Calculations on the reaction O-H* + ZnEt2 → O-ZnEt* + C2H6 (ZnEt2 = diethylzinc) at a full inhibitor layer of (dimethylamino)trimethylsilane (bound by SiMe3(NMe2) + H* → SiC3H9* + C2H7N; 2.5 per nm²), less one molecule per cell, on amorphous HfO2 with 6.7 OH per nm² (1.19 nm² cell) with optB88-vdW//r2SCAN+rVV10 (remark: not checked against measurements; one patch of a glass that a learned potential made) yield a transition-state energy (relative to the separated reactants) of -0.66 eV, an activation barrier (from the adsorbed state) of 0.31 eV, a shift of the transition-state energy by the inhibitor (inhibited less uninhibited surface, each at its best site) of -0.36 eV, a reaction energy (from the separated reactants to the adsorbed products) of -2.23 eV and a reaction energy (from the separated reactants to the separated products) of -1.78 eV. With transition-state theory on rev-vdW-DF2//r2SCAN+rVV10, we obtain for Mo(CO)6 adsorbed on a full inhibitor layer of 2,2,6,6-tetramethyl-3,5-heptanedione (enol) (bound by Hthd → C11H19O2* + ½ H2; 1.7 per nm²) on bare TiN(100) (1.78 nm² cell, gas at 10 Pa) (remark: not checked against measurements; its electronic state is in doubt; with estimated vibrations) a log10 of the equilibrium fractional coverage by the intact molecule, ignoring reactions (250 °C) of -9.5. Calculations on HfCl4 adsorbed on a full inhibitor layer of FC6H4NH2 (bound by FC6H4NH2 → C6H5NF* + ½ H2; 2.7 per nm²) on bare tungsten(110) (in-plane cell area 1.48 nm²) with r2SCAN+rVV10 yield a shortest distance from the molecule's Cl to an inhibitor's H of 2.54 Å, a shortest distance from the molecule's Hf to an inhibitor's N of 2.52 Å, a height of the precursor's Hf above the undisturbed layer's top heavy atom of 1.2 Å and a net Bader charge of the adsorbed molecule of -0.06 e. With transition-state theory on HSE06-D3(BJ)//r2SCAN+rVV10, we obtain for the reaction [C8H17O3P]H* + HfCl4 → [C8H17O3P]HfCl3* + HCl at a full inhibitor layer of octylphosphonic acid (bound by OctPO3H2 + OH* → PC8H18O3* + H2O; 4.1 per nm²), less one molecule per cell, on a-SiO₂ (4.1 OH/nm²) (surface cell area 1.45 nm², p = 10 Pa) (remark: not checked against measurements; a higher saddle may lie on the way; from a constrained structure, not a true saddle; one patch of a glass that a learned potential made; the products lie above the transition state; the reference layer relaxed to a lower form; the slab has a lower form; with estimated vibrations) a Arrhenius activation energy of the reaction from the adsorbed state (250 °C) of 0.43 eV, a log10 of the rate constant of the reaction from the adsorbed state in s⁻¹ (250 °C) of 8.2 and a log10 of the reaction probability per collision (250 °C) of -2.2. With rev-vdW-DF2//r2SCAN+rVV10, we obtain for the reaction Al(iBu)3 → Al(iBu)2* + iBu* (Al(iBu)3 = triisobutylaluminium) at a full inhibitor layer of aniline (bound by aniline → C6H6N* + ½ H2; 1.9 per nm²), less one molecule per cell, on bare Ru(0001) (1.57 nm² cell) (remark: not checked against measurements; from a constrained structure, not a true saddle) a transition-state energy (relative to the separated reactants) of -2.06 eV. With transition-state theory on ωB97M-V//r2SCAN+rVV10, we obtain for the reaction MoH2(C5H5)* + H2 → MoH3(C5H5)* + H* (with that H on an atom that held the fragment) on amorphous Al2O3 with 7.2 OH per nm², carrying the product of O-H* + MoCp2H2 → O-MoH2(C5H5)* + CpH (surface cell area 1.11 nm², p = 10 Pa) (remark: not checked against measurements; one patch of a glass that a learned potential made; the product can fall back, so it assumes a further step that takes 1 s; the slab has a lower form) a log10 of the net rate per site in s⁻¹, ignoring competing reactions (150 °C) of -17.2, a log10 of the net rate per site in s⁻¹, ignoring competing reactions (250 °C) of -15.9, a log10 of the net rate per site in s⁻¹, ignoring competing reactions (350 °C) of -15.1 and a log10 of the net rate per site in s⁻¹, ignoring competing reactions (450 °C) of -14.5. Calculations on the reaction C2H5O* + H2 → EtOH + H* at a full inhibitor layer of ethanol (bound by EtOH → C2H5O* + ½ H2; 5.4 per nm²) on bare cobalt(0001) (surface cell area 1.47 nm², p = 10 Pa) with transition-state theory on r2SCAN+rVV10 (remark: this method missed its lab check on layers' densities and losses) yield a log10 of the reverse rate constant in s⁻¹ (250 °C) of 4.9, a Arrhenius activation energy of desorption of the gaseous product (250 °C) of 0.49 eV, a log10 of the prefactor of desorption of the gaseous product in s⁻¹ (250 °C) of 16.6, a log10 of the rate constant of desorption of the gaseous product in s⁻¹ (250 °C) of 11.9 and a log10 of the reaction probability per collision (250 °C) of -7.3. Calculations on the reaction HfCp(OMe)3 → Hf(C5H5)(OMe)2* + OMe* (HfCp(OMe)3 = (cyclopentadienyl)trimethoxohafnium) at a full inhibitor layer of acetylacetone (enol) (bound by Hacac → C5H7O2* + ½ H2; 2.7 per nm²), less one molecule per cell, on bare copper(111) (surface cell area 1.48 nm², p = 10 Pa) with transition-state theory on rev-vdW-DF2//r2SCAN+rVV10 (remark: not checked against measurements; a lower path may exist; the inhibitors move aside, over an unknown barrier; the product can fall back, so it assumes a further step that takes 1 s; with estimated vibrations) yield a log10 of the net rate per site in s⁻¹, ignoring competing reactions (150 °C) of -19.0, a log10 of the net rate per site in s⁻¹, ignoring competing reactions (250 °C) of -18.5 and a log10 of the net rate per site in s⁻¹, ignoring competing reactions (350 °C) of -18.1.